At the PET-OMat-S (machine-learned potential) level, rhombohedral GeSi4 (R3m, #160) (strained +2.25% in shear between [11-20] and [1-100]) shows an E(ε) − E(0) of 2.123 meV atom⁻¹ and a shear stress of 1.412 GPa.
At the HSE06@PBE level, trigonal MgSe6Zn5 (P3m1, #156) shows a theoretical smallest direct gap of 2.620 eV.